B3LYP run on Sr2Sn3O8 (C2/m) finished: ΘD (elastic) = 389.8 K
PBEsol run on BeMg3SeTe3 (P3m1) finished: ΘD (elastic) = 213.1 K
PBEsol run on Sc2SeP (R-3m) finished: ΘD (elastic) = 470.9 K
PBEsol run on Sr3Sc2O6 (I4/mmm) finished: ΘD (elastic) = 458.2 K